ScAlN2(010) [wurtzite (10-10)] on top of KLaO2(10-14)
functional: r2SCAN+rVV10
work of separation: 1.20 J/m²
shortest distance across: 2.14 Å
interface dipole: 1.55 eV